PF4 [#1] / r²SCAN+D3(BJ) / calculated lowest direct band-gap energy E_dir: 6.545 eV